At the GW (G₀W₀@PBE) level, MoSTe (#160) shows a theoretical energy band gap of 0.58 eV. At the MACE-MPA-0 (machine-learned potential) level, Zr3BaO6 (#123) (remark: without LO-TO splitting) shows a highest phonon wavenumber at q = 0 (without LO–TO splitting) of 734 cm^-1. At the DFT (r2SCAN) level, Fe4InAlB4 (Cmmm) (remark: not the ground state) shows a theoretical energy band gap of 0.00 eV. According to DFT (PBEsol), Ir4CoAl3 (P3m1) has a density of 13.93 g/cm^3, an average nearest-neighbor distance of 2.532 angstrom, a lattice parameter a of 2.774 angstrom, a cell length c of 16.25 angstrom and a ⟨d⟩ from the Ir site to its 12 NNs of 2.702 angstrom. At the DFT (PBE) level, PdNi (#166) shows a cell volume per atom of 13.3 Å³ per atom. According to DFT (LDA), CdZnO2 (#123) (+3.6% isotropic strain within the (100) plane) (remark: without LO-TO splitting) has a highest phonon wavenumber at q = 0 (without LO–TO splitting) of 454 cm^-1. According to EAM (force field), CoFe7 (#229) ((001) biaxial strain, ε∥ = +2%, ε⊥ = 0) has an energy difference ΔE with respect to the unstrained lattice of 10.62 meV atom⁻¹ and a mean biaxial stress (tension positive) of 7.027 GPa. At the DFT (PBEsol) level, Ni3Mn3AsP2 (#174) (+2.4% isotropic strain within the (0001) plane) shows a lattice strain perpendicular to the (0001) planes of -2.813 %.